We ran r2SCAN+rVV10 on rev-vdW-DF2 geometries on an ordered monolayer of the carboxylic acid C5H10O2 (R-COOH → RCOO* + H*, R = butyl, H* on a surface anion) on clean alpha-Al₂O₃ (0001) (packing density 5.11 molecules/nm², 1 per supercell) (remark: this kind of calculation missed its lab check; such changes were mostly too negative) and found that its coating-induced work function change Δφ from the vacuum level shift under flat-band conditions is -0.29 eV. When the removal of one surface atom as SiF2(g) on Si(111), Cl-capped at every top Si atom, with F in place of 5.2 Cl per nm² (lateral cell area of 1.15 nm²) is calculated with RPBE//r2SCAN+rVV10 (remark: not checked against measurements; an upper bound; its electronic state is in doubt), the lowest removal energy found among the sites, with any ligands supplied by the surface is 3.96 eV. When the decomposition of surface-bound CHCHCCHCH to surface-bound CHCHC and C₂H₂ on silicon-terminated NiSi₂(111) is calculated with rev-vdW-DF2, the C–C distance at the transition state (breaking bond) is 2.21 Å, the rigid-slab imaginary frequency at the first-order saddle point, given as a positive number is 322 cm⁻¹, the net QTAIM charge on the adsorbate in the transition state is -2.87 e and the change in forward activation energy on including zero-point energy is -0.09 eV. When a freestanding 0.84-nm-thick (100)-oriented thin film of platinum silicide (Pnma) (12 atomic layers thick, terminated on each side by Si 0.96 Å above the next Pt plane before relaxation, current in the [001] direction at 300 K) is calculated with r2SCAN meta-GGA (remark: not checked against measurements), the conductance per unit width in the ballistic limit (Fermi energy shifted by -0.2 eV) is 3.89 G₀/nm, the conductance per unit width in the ballistic limit (Fermi energy shifted by -0.1 eV) is 3.90 G₀/nm, the conductance per unit width in the ballistic limit (Fermi energy shifted by +0.1 eV) is 3.74 G₀/nm and the conductance per unit width in the ballistic limit (Fermi energy shifted by +0.2 eV) is 4.73 G₀/nm.